Simulation summary

With r2SCAN+rVV10, we obtain for Ni_5 cluster supported on a WS2 monolayer (adsorbed without reacting with the surface) (remark: this method missed its lab check) an energy of the heaped or upright form less the flat-lying form of 0.37 eV.
Calculations on a 4-atom Pt cluster on bare W-terminated WC(0001) (adsorbed without reacting with the surface) with RPBE (remark: the same calculation in r2SCAN+rVV10 missed its lab check; a larger cell may hold a lower, longer shape) yield an energy of the heaped or upright form less the flat-lying form of 1.48 eV.
With rev-vdW-DF2, we obtain for a cluster of 4 Co atoms on the bare monoclinic HfO2(-111) surface (adsorbed without reacting with the surface) (remark: the same calculation in r2SCAN+rVV10 missed its lab check) an energy of the heaped or upright form less the flat-lying form of -0.15 eV.
With RPBE, we obtain for 3-atom Cu cluster on the TiN(111) surface terminated with a monolayer of NH substituting for the next N layer (adsorbed without reacting with the surface) (remark: the same calculation in r2SCAN+rVV10 missed its lab check; a lower flat form between the capping groups may have been missed; an idealized termination) an energy of the heaped or upright form less the flat-lying form of -0.94 eV.
With PBEsol, we obtain for silver cluster (n = 4) on a bare GaN(10-10) substrate (adsorbed without reacting with the surface) (remark: the same calculation in r2SCAN+rVV10 missed its lab check) an energy of the heaped or upright form less the flat-lying form of 0.39 eV.
With PBEsol, we obtain for Ta_3 on clean α-Al2O3(0001) (adsorbed without reacting with the surface) (remark: the same calculation in r2SCAN+rVV10 missed its lab check) an energy of the heaped or upright form less the flat-lying form of 2.95 eV.
With PBEsol, we obtain for an adsorbed In 3-mer on O-modified Ru(0001) (2×2 adlayer, θ = 1/4, hcp threefold sites) (adsorbed without reacting with the surface) (remark: the same calculation in r2SCAN+rVV10 missed its lab check; the heaped form may be barely stable, or a saddle) an energy of the heaped or upright form less the flat-lying form of 1.26 eV.
With RPBE, we obtain for Cu5 cluster on Rh(111) (adsorbed without reacting with the surface) (remark: the same calculation in r2SCAN+rVV10 missed its lab check) an energy of the heaped or upright form less the flat-lying form of 0.74 eV.
With r2SCAN+rVV10, we obtain for Pt_6/ZnO(10-10) (wurtzite, bare surface) (adsorbed without reacting with the surface) (remark: this method missed its lab check; rests on an intact structure that is metastable against reacting with the surface) an energy of the heaped or upright form less the flat-lying form of -0.57 eV.
With r2SCAN+rVV10, we obtain for a 6-atom Ag cluster on Cu(100) (unreacted with the surface) (remark: this method missed its lab check; a larger cell may hold a lower, longer shape) an energy of the heaped or upright form less the flat-lying form of 0.74 eV.
Calculations on iridium cluster (n = 5) on a bare ZrN(100) substrate (adsorbed without reacting with the surface) with r2SCAN+rVV10 (remark: this method missed its lab check; the flat form isn't level) yield an energy of the heaped or upright form less the flat-lying form of -1.41 eV.
With rev-vdW-DF2, we obtain for Ti cluster with 6 atoms on a free-standing MoS2 single layer containing V_S at one in 16 top S sites (adsorbed without reacting with the surface) (remark: the same calculation in r2SCAN+rVV10 missed its lab check; rests on an intact structure that is metastable against reacting with the surface; the flat form isn't level) an energy of the heaped or upright form less the flat-lying form of 0.17 eV.
Calculations on a supported Rh_4 cluster on the θ-TaN(0001) surface with a complete NH layer in the next N positions (adsorbed without reacting with the surface) with RPBE (remark: the same calculation in r2SCAN+rVV10 missed its lab check; a lower flat form between the capping groups may have been missed; rests on an intact structure that is metastable against reacting with the surface; an idealized termination) yield an energy of the heaped or upright form less the flat-lying form of -0.90 eV.
With r2SCAN+rVV10, we obtain for a 6-atom Sn cluster on bare β-Mo2N(001) (adsorbed without reacting with the surface) (remark: this method missed its lab check; the slab's magnetism may be an artefact) an energy of the heaped or upright form less the flat-lying form of 0.04 eV.
Calculations on iridium cluster (n = 5) on a bare TaC(100) substrate (adsorbed without reacting with the surface) with RPBE (remark: the same calculation in r2SCAN+rVV10 missed its lab check; a larger cell may hold a lower, longer shape) yield an energy of the heaped or upright form less the flat-lying form of -0.47 eV.
Calculations on a 5-atom Sb cluster on Si(111), with one CH3 on each top Si atom (unreacted with the surface) with rev-vdW-DF2 (remark: the same calculation in r2SCAN+rVV10 missed its lab check) yield an energy of the heaped or upright form less the flat-lying form of -0.67 eV.
Calculations on Mo_n (n = 2) on an α-cristobalite SiO2(101) slab with 4.9 surface Si-H bonds per nm² (adsorbed without reacting with the surface) with rev-vdW-DF2 (remark: the same calculation in r2SCAN+rVV10 missed its lab check; rests on an intact structure that is metastable against reacting with the surface) yield an energy of the heaped or upright form less the flat-lying form of 0.08 eV.
Calculations on W_4 cluster supported on a WSe2 monolayer (adsorbed without reacting with the surface) with r2SCAN+rVV10 (remark: this method missed its lab check) yield an energy of the heaped or upright form less the flat-lying form of -0.75 eV.
Calculations on Al6 cluster on Co(0001) (adsorbed without reacting with the surface) with r2SCAN+rVV10 (remark: this method missed its lab check; a larger cell may hold a lower, longer shape) yield an energy of the heaped or upright form less the flat-lying form of 1.16 eV.
With PBEsol, we obtain for a 2-atom Ir cluster on bare β-Si3N4(0001) (adsorbed without reacting with the surface) (remark: the same calculation in r2SCAN+rVV10 missed its lab check; the surface is metastable, as it has a lower form) an energy of the heaped or upright form less the flat-lying form of 4.73 eV.
With RPBE, we obtain for W4 cluster on Ta(110) (adsorbed without reacting with the surface) (remark: the same calculation in r2SCAN+rVV10 missed its lab check) an energy of the heaped or upright form less the flat-lying form of 1.93 eV.
With HSE06+D3(BJ)//r2SCAN+rVV10, we obtain for Ta_6 supported on single-layer h-BN (adsorbed without reacting with the surface) (remark: the same calculation in r2SCAN+rVV10 missed its lab check) an energy of the heaped or upright form less the flat-lying form of -1.86 eV.
Calculations on a 5-atom Rh cluster on monolayer 1T-PtSe2 (unreacted with the surface) with r2SCAN+rVV10 (remark: this method missed its lab check; rests on an intact structure that is metastable against reacting with the surface; the flat form isn't level) yield an energy of the heaped or upright form less the flat-lying form of -0.84 eV.
With rev-vdW-DF2, we obtain for platinum cluster (n = 4) on a bare MgO(100) substrate (adsorbed without reacting with the surface) (remark: the same calculation in r2SCAN+rVV10 missed its lab check; the flat form isn't level) an energy of the heaped or upright form less the flat-lying form of -1.48 eV.